Simulation summary

Co$_2$Ge (Pnma) / r²SCAN (remark: doubtful: it includes the strain energy of another functional's geometry) / formation energy from the elements -0.02 eV atom⁻¹